[r²SCAN] AgMg2GaSe4 (space group Pmn21), +2.4% biaxial strain in the (010) plane: electron effective mass m* = 0.17 m0
[GW (G₀W₀@PBE)] gallium nitride, at p = 4 GPa: computed E_g^dir = 3.089 eV; vs measured: GaN (P63mc) at ambient pressure: band gap 3.4 eV (bulk)
[Stillinger-Weber (force field)] Cd2Zn4S3Te3 (space group Cm, No. 8), (001)-plane biaxial strain: +2%: strain energy = 6.573 meV per atom, mean biaxial stress (tension positive) = 2.021 GPa
[PET-OMAD-S+D3(BJ) (machine-learned potential)] MgZn2S3 (space group P3m1, No. 156), (0001)-plane biaxial strain: +3% (remark: without LO-TO splitting): highest phonon wavenumber at q = 0 (without LO–TO splitting) = 375 cm-1
[PBE] L12 FeNi3 (space group Pm-3m, No. 221): magnetic moment = 1.2 μB/atom; vs measured: saturation moment per atom 1.22 μB (single crystal, 300 K, atomically ordered, volume magnetization)
[PBE] Ge11Sn (space group Cm, No. 8) (remark: doubtful): mean density of states in a window of roughly ±0.4 eV centred on E_F = 0.070 states/eV per atom
[HSEsol] LiTi2N3 (space group Cmcm, No. 63): computed E_gap = 0.6 eV
[PBE+D3(BJ)] NbMoS3Se (space group P3m1), +1% uniaxial strain along [1-100]: computed E_gap = 0.0 eV